Within DFT (LDA), GaBiSeO₆ (P312, trigonal) (cell parameters taken from BiGaTeO₆) is found to have a calculated bandgap of 1.43 eV.
Experimentally, KTaO3 (Pm-3m) has a bulk modulus of 235 GPa (cubic perovskite, adiabatic). KTaO3 (Pm-3m) was studied in PET-OMat-S (machine-learned potential), where its bulk modulus equals 184 GPa.